| formula | symmetry | case | method | remark | result |
|---|---|---|---|---|---|
| wurtzite zinc monoxide | P6_3mc, No. 186 | N–Li defect pair (N_O–Li_i), most favourable atomic arrangement for each defect charge | HSE06 | not checked against measurements | relaxation volume for q = +1, EF at the VBM 7.6 Å3; Ω_rel for q = +1 with EF at the conduction-band minimum 10.1 Å3; strain derivative of the defect formation energy, dE_f/dε, for biaxial tension in the (001) plane, q = +1, EF at the VBM -120 meV/%; minimum ∂E_form/∂ε over orientations, uniaxial tension along [100] with lateral relaxation, charge state +1, Fermi level at Ev -35 meV/%; maximum strain derivative of the defect formation energy over orientations, uniaxial tension along [100], charge state +1, Fermi level at the VBM -33 meV/% |
| zircon-type hafnium(IV) silicate | - | N–Si defect pair (N_O–Si_Hf), most favourable atomic arrangement for each defect charge | r²SCAN | not checked against measurements | relaxation volume for q = -1, EF at the VBM -4.6 Å3; Ω_rel for q = -1 with EF at the conduction-band minimum -8.6 Å3; strain derivative of the defect formation energy, dE_f/dε, for biaxial tension in the (001) plane, q = -1, EF at the VBM 250 meV/%; minimum ∂E_form/∂ε over orientations, uniaxial tension along [100] with lateral relaxation, charge state -1, Fermi level at Ev 68 meV/%; maximum strain derivative of the defect formation energy over orientations, uniaxial tension along [100], charge state -1, Fermi level at the VBM 169 meV/% |
| diamond cubic elemental silicon | Fd-3m, No. 227 | Au–O defect pair (Au_Si–O_i), most favourable atomic arrangement for each defect charge | DD-r2SCAN | - | relaxation volume for q = -1, EF at the VBM 13.0 Å3; Ω_rel for q = -1 with EF at the conduction-band minimum 15.7 Å3; minimum dE_f/dε over defect orientations for biaxial tensile strain in the (001) plane, q = -1, EF at the VBM -140 meV/%; largest (most positive) strain derivative of the formation energy among defect orientations, (001) biaxial tension, charge state -1, Fermi level at the valence band maximum -24 meV/%; minimum ∂E_form/∂ε over orientations, uniaxial tension along [110] with lateral relaxation, charge state -1, Fermi level at Ev -132 meV/%; maximum strain derivative of the defect formation energy over orientations, uniaxial tension along [110], charge state -1, Fermi level at the VBM 31 meV/% |
| monoclinic gallium sesquioxide | - | Ca–Ga defect pair (Ca_Ga–Ga_i), most favourable atomic arrangement for each defect charge | HSE06 | not checked against measurements | relaxation volume for q = +2, EF at the VBM 19.0 Å3; Ω_rel for q = +2 with EF at the conduction-band minimum 33.9 Å3; strain derivative of the defect formation energy, dE_f/dε, for biaxial tension in the (001) plane, q = +2, EF at the VBM -163 meV/%; formation energy change per unit tensile strain under [100] uniaxial stress, q = +2, EF at the valence band maximum -65 meV/% |
| m-hafnium(IV) oxide | - | Lu–vacancy defect pair (Lu_Hf–Vac_O), most favourable atomic arrangement for each defect charge | r²SCAN | not checked against measurements | relaxation volume for q = +1, EF at the VBM 3.3 Å3; Ω_rel for q = +1 with EF at the conduction-band minimum 4.2 Å3; strain derivative of the defect formation energy, dE_f/dε, for biaxial tension in the (001) plane, q = +1, EF at the VBM -39 meV/%; formation energy change per unit tensile strain under [100] uniaxial stress, q = +1, EF at the valence band maximum 1 meV/% |
| HfZrO4 (hafnium zirconate) | Pc, No. 7 | Ta–Y defect pair (Ta_Hf–Y_Zr), chemically ordered alloy, most stable configuration at every charge state | r²SCAN | not checked against measurements | relaxation volume in charge state 0 3.1 Å3; slope of the defect formation energy versus biaxial strain in the (001) plane (tensile positive) for charge state 0 -54 meV/%; slope of defect formation energy vs. axial tensile strain, uniaxial stress in the [100] direction, q = 0 -16 meV/% |
| cubic gallium monoarsenide | - | Ru on the Ga site, most favourable atomic arrangement for each defect charge | DD-r2SCAN | - | relaxation volume in charge state 0 -3.0 Å3; lowest (most negative or least positive) strain derivative of the formation energy among defect orientations, (001) biaxial tension, q = 0 -20 meV/%; largest (most positive or least negative) strain derivative of the formation energy among defect orientations, (001) biaxial tension, q = 0 34 meV/%; dE_f/dε for uniaxial stress ∥ [110] (ε > 0 in tension, q = 0, min. over orientations) -44 meV/%; strain sensitivity of the defect formation energy under [110] uniaxial tensile stress, signed maximum over orientations (q = 0) 25 meV/% |
| beta-trisilicon tetranitride | P6_3/m, No. 176 | Al–C defect pair (Al_Si–C_Si), most favourable atomic arrangement for each defect charge | HSE06 | the pair may not be bound; not checked against measurements | relaxation volume for q = -2, EF at the VBM 1.3 Å3; Ω_rel for q = -2 with EF at the conduction-band minimum -3.2 Å3 |
| wurtzite aluminium nitride | P6_3mc, No. 186 | Hf–Ti defect pair (Hf_Al–Ti_Al), most favourable atomic arrangement for each defect charge | HSE06 | not checked against measurements | relaxation volume in charge state 0 14.0 Å3; slope of the defect formation energy versus biaxial strain in the (001) plane (tensile positive) for charge state 0 -340 meV/%; dE_f/dε for uniaxial stress ∥ [100] (ε > 0 in tension, q = 0, min. over orientations) -151 meV/%; strain sensitivity of the defect formation energy under [100] uniaxial tensile stress, signed maximum over orientations (q = 0) -74 meV/% |
| 4H-carborundum | P6_3mc, No. 186 | Ge–O defect pair (Ge_Si–O_C), most favourable atomic arrangement for each defect charge | r²SCAN | not checked against measurements | relaxation volume for q = +1, EF at the VBM 3.8 Å3; Ω_rel for q = +1 with EF at the conduction-band minimum 4.2 Å3; strain derivative of the defect formation energy, dE_f/dε, for biaxial tension in the (001) plane, q = +1, EF at the VBM -168 meV/%; minimum ∂E_form/∂ε over orientations, uniaxial tension along [100] with lateral relaxation, charge state +1, Fermi level at Ev -98 meV/%; maximum strain derivative of the defect formation energy over orientations, uniaxial tension along [100], charge state +1, Fermi level at the VBM -5 meV/% |
| monoclinic ZrO2 | P21/c | Ta on Zr's site next to interstitial H, in its lowest form at each charge | DD-r2SCAN | not checked against measurements | relaxation volume in charge state 0 -3.3 Å3; slope of the defect formation energy versus biaxial strain in the (001) plane (tensile positive) for charge state 0 0 meV/%; slope of defect formation energy vs. axial tensile strain, uniaxial stress in the [100] direction, q = 0 9 meV/% |
| NbAl3 (niobium trialuminide) | I4/mmm, No. 139 | migration of the S interstitial, highest-lying saddle configuration for diffusion in 3D, sulfur neighboured by 4 Al and 2 Nb, host aluminum dislodged from lattice sites | r²SCAN | rough, from a coarse k-mesh | defect relaxation volume 23.4 Å3 |